Calculated properties

| formula | space group | system | method | result | measured |
|---|---|---|---|---|---|
| tetragonal SrZrO3 | - | - | GGA-PBE | unit-cell edge length a 5.809 Å; cell parameter along the c axis 8.402 Å; calculated density 5.314 g/cm3; average nearest-neighbor distance ⟨dNN⟩ 2.209 Å; average nearest-neighbor distance around Zr (CN = 6) 2.107 Å | a = 5.85, c = 8.295 Å (tetragonal, high-temperature form, above 900 C), density 5.3 g/cm³ (tetragonal perovskite, 1173 K, theoretical density) |
| Al1 Ga3 Ge1 O8 | Cm | - | GGA-PBEsol | unit-cell edge length a 12.15 Å; b 2.998 Å; cell parameter along the c axis 9.353 Å | - |
| C2 Pb1 Si1 | P-4m2 | - | GGA-PBEsol | unit-cell edge length a 3.362 Å; cell parameter along the c axis 4.858 Å; calculated density 7.843 g/cm3; average nearest-neighbor distance ⟨dNN⟩ 2.009 Å; average nearest-neighbor distance around C (CN = 4) 2.085 Å | - |
| Mo1 S3 Te1 W1 | P3m1 | Br dopant on a S site (site 2 of 3), +3% biaxial strain in the (0001) plane (indexed on the ordered cell), 1 in 12 | PBE+D3(BJ) | unit-cell edge length a 3.327 Å; cell parameter along the c axis 12.44 Å; average of the 3 shortest interatomic distances from the doping site 2.652 Å; per-atom volume change ΔV/V0 0.376 % | - |
| Ge1 Ni2 Si1 Ti2 | Pmn2_1 | - | LDA | unit-cell edge length a 3.634 Å; b 6.096 Å; cell parameter along the c axis 6.952 Å; calculated density 6.767 g/cm3; average nearest-neighbor distance ⟨dNN⟩ 2.376 Å; shortest interatomic distance 2.277 Å | - |
| 2H-WTe2 | - | S dopant on a Te site, 1-in-16 replacement | rev-vdW-DF2 | unit-cell edge length a 3.511 Å; cell parameter along the c axis 14.09 Å; average of the 3 shortest interatomic distances from the doping site 2.431 Å; per-atom volume change ΔV/V0 -1.497 % | - |
| Pt1 S2 Se2 Sn1 | - | two-dimensional structure | GGA-PBEsol | unit-cell edge length a 3.678 Å; b 6.356 Å; distance between the outermost atomic planes 2.858 Å | - |
| N2 Ti1 Zr1 | P2/m | - | GGA-PBEsol | unit-cell edge length a 5.377 Å; b 3.108 Å; cell parameter along the c axis 10.29 Å | - |
| Hf2Nb2Mo2C5 | Cm | W substituting for Mo (site 2 of 2), 16.7% W | GGA-PBEsol | unit-cell edge length a 5.507 Å; b 9.320 Å; cell parameter along the c axis 5.498 Å; average of the 5 shortest interatomic distances from the doping site 2.161 Å; per-atom volume change ΔV/V0 -0.005 % | - |
| Ba1 Hf2 O6 Sr1 | Fm-3m | - | r²SCAN | unit-cell edge length a 8.271 Å; calculated density 7.958 g/cm3; average nearest-neighbor distance ⟨dNN⟩ 2.239 Å; average nearest-neighbor distance around Hf (CN = 6) 2.068 Å | - |
| Cd2HgS2Se | P3m1 | P substituting for S (next to 3 Cd and 1 Hg), 1 in 12 | GGA-PBE | unit-cell edge length a 4.266 Å; cell parameter along the c axis 21.03 Å; average of the 4 shortest interatomic distances from the doping site 2.524 Å; per-atom volume change ΔV/V0 -0.012 % | - |
| Al3 Ga1 N4 | P3m1 | Zn dopant on a Ga site, 1-in-4 replacement | GGA-PBEsol | unit-cell edge length a 3.124 Å; cell parameter along the c axis 10.14 Å; average of the 4 shortest interatomic distances from the doping site 1.988 Å; per-atom volume change ΔV/V0 0.219 % | - |
| 3R-MoTe2 | - | Fe dopant on a Mo site, doped with 25% iron | rev-vdW-DF2 | unit-cell edge length a 3.559 Å; cell parameter along the c axis 20.68 Å; average of the 6 shortest interatomic distances from the doping site 2.651 Å; per-atom volume change ΔV/V0 -1.104 % | - |
| Ca2 Cl3 P1 Sn1 | P4/mmm | Se dopant on a P site, 1-in-4 replacement | GGA-PBEsol | unit-cell edge length a 5.745 Å; cell parameter along the c axis 5.642 Å; average of the 6 shortest interatomic distances from the doping site 2.962 Å; per-atom volume change ΔV/V0 1.940 % | - |
| Hf1 O8 Si2 Zr1 | I-4m2 | - | LDA | unit-cell edge length a 6.541 Å; cell parameter along the c axis 5.943 Å; calculated density 5.928 g/cm3; average nearest-neighbor distance ⟨dNN⟩ 1.706 Å; average nearest-neighbor distance around Si (CN = 4) 1.628 Å | - |
| S3 Se1 W2 | P3m1 | - | r2SCAN+D3(BJ) | unit-cell edge length a 3.200 Å; cell parameter along the c axis 12.56 Å | - |
| WZ AlAs | - | - | GGA-PBEsol | unit-cell edge length a 4.011 Å; cell parameter along the c axis 6.591 Å | - |
| Al3 As4 Ga2 Sb1 | Cm | - | GGA-PBE | unit-cell edge length a 7.158 Å; b 4.134 Å; cell parameter along the c axis 17.05 Å | - |
| stannite Cu2ZnSnS4 | - | Al dopant on a Zn site, 1-in-4 replacement | GGA-PBE | unit-cell edge length a 5.497 Å; cell parameter along the c axis 10.90 Å; average of the 4 shortest interatomic distances from the doping site 2.287 Å; per-atom volume change ΔV/V0 0.612 % | - |
| fcc Pt | - | - | GGA-PBE | unit-cell edge length a 3.967 Å; calculated density 20.75 g/cm3; average nearest-neighbor distance ⟨dNN⟩ 2.805 Å; average nearest-neighbor distance around Pt (CN = 12) 2.805 Å | a = 3.92 Å (cubic), density 21.45 g/cm³ (pure) |
| wurtzite CuCl | P6_3mc | - | GGA-PBE | unit-cell edge length a 3.830 Å; cell parameter along the c axis 6.340 Å; calculated density 4.081 g/cm3; average nearest-neighbor distance ⟨dNN⟩ 2.341 Å; shortest interatomic distance 2.341 Å | a = 3.91, c = 6.42 Å (wurtzite, 298 K); CuCl (phase not stated): density 4.14 g/cm³ (cubic crystals) |
| Li1 Ni1 Zn2 | Fm-3m | - | GGA-PBEsol | unit-cell edge length a 5.781 Å | - |
| O6 Pb1 V2 | C2/m | - | rev-vdW-DF2 | unit-cell edge length a 15.71 Å; b 3.670 Å; cell parameter along the c axis 9.467 Å; calculated density 5.252 g/cm3; average nearest-neighbor distance ⟨dNN⟩ 1.806 Å; β angle of the conventional unit cell 110.2 ° | O6 Pb1 V2 (Pnma): density 5.88 g/cm³ |
| ferroelectric LiNbO3 | - | Cd dopant on a Li site, 1-in-8 replacement | GGA-PBE | unit-cell edge length a 5.260 Å; cell parameter along the c axis 13.99 Å; average of the 6 shortest interatomic distances from the doping site 2.354 Å; per-atom volume change ΔV/V0 2.798 % | - |
| GeSi3 | Fmm2 | P substituting for Si (next to 1 Ge and 3 Si), 8.33% P | GGA-PBE | unit-cell edge length a 3.909 Å; b 9.486 Å; cell parameter along the c axis 9.639 Å; average of the 4 shortest interatomic distances from the doping site 2.398 Å; per-atom volume change ΔV/V0 -0.694 % | - |
| Al1 In1 Mg2 | P2/m | - | GGA-PBEsol | unit-cell edge length a 5.153 Å; b 3.159 Å; cell parameter along the c axis 5.546 Å | - |
| Ag12 Sb1 Sn3 | Pmm2 | - | r²SCAN | unit-cell edge length a 4.803 Å; b 6.065 Å; cell parameter along the c axis 10.43 Å | - |
| Sn4 Ti1 W1 | Fdd2 | - | GGA-PBEsol | unit-cell edge length a 5.539 Å; b 9.548 Å; cell parameter along the c axis 18.85 Å; calculated density 9.415 g/cm3; average nearest-neighbor distance ⟨dNN⟩ 2.808 Å; average nearest-neighbor distance around Sn (CN = 15) 3.290 Å | - |
| In1 O2 S2 Ta1 | Cmmm | - | GGA-PBE | unit-cell edge length a 6.752 Å; b 8.894 Å; cell parameter along the c axis 3.403 Å; calculated density 6.369 g/cm3; average nearest-neighbor distance ⟨dNN⟩ 2.176 Å; shortest interatomic distance 1.996 Å | - |
| CaF2-type CoSi2 | - | Ge dopant on a Si site, doped with 25% germanium | GGA-PBEsol | unit-cell edge length a 5.373 Å; average of the 4 shortest interatomic distances from the doping site 2.350 Å; per-atom volume change ΔV/V0 3.620 % | - |
| Ge1 O4 Si1 | Cmmm | Al dopant on a Si site, 1-in-8 replacement | r²SCAN | unit-cell edge length a 6.074 Å; b 6.114 Å; cell parameter along the c axis 2.781 Å; average of the 6 shortest interatomic distances from the doping site 1.877 Å; per-atom volume change ΔV/V0 0.941 % | - |
| Al4 Ta1 Ti1 | Amm2 | - | GGA-PBE | unit-cell edge length a 3.784 Å; b 3.937 Å; cell parameter along the c axis 13.15 Å; calculated density 5.707 g/cm3; average nearest-neighbor distance ⟨dNN⟩ 2.732 Å; shortest interatomic distance 2.731 Å | - |